Formula & Space group & Method & Remark & E_form [eV/atom] & measured \\
\hline
InAl5N6 & R32, #155 & DFT (LDA) & doubtful: it includes the strain energy of another functional's geometry & -1.32 & - \\
CdIn & Cmmm & LAK & doubtful: it includes the strain energy of another functional's geometry & 0.04 & - \\
TaCo2As & I4_1/amd, #141 & DFT-PBE & - & -0.22 & - \\
CuCdPb2O4 & P4mm & rev-vdW-DF2 & - & -0.97 & - \\
Na4LiCoO4 & Pmn2_1, #31 & PBE+U & - & -1.60 & - \\
CSi3O8 & P3, #143 & DFT-r2SCAN & - & -2.45 & - \\
rutile PtO2 & P42/mnm & rSCAN & doubtful: it includes the strain energy of another functional's geometry & -0.58 & PtO2 (phase not stated): formation enthalpy = -134 kJ/mol (298 K) \\
Cu2TaN2Br & P-6m2, #187 & DFT-r2SCAN & doubtful: it includes the strain energy of another functional's geometry & -0.19 & - \\
CuHfN2 & P3m1, #156 & DFT (LDA) & - & -0.92 & - \\
Pb2SnTiO6 & R3m & DFT-PBEsol & - & -1.93 & - \\
KCuH2O2 & C2, #5 & DFT-r2SCAN & doubtful: it includes the strain energy of another functional's geometry & -1.03 & - \\
B1 ZnS & - & rSCAN & doubtful: it includes the strain energy of another functional's geometry & -0.67 & ZnS (sphalerite, F-43m): formation enthalpy = -205.98 kJ/mol (298.15 K) \\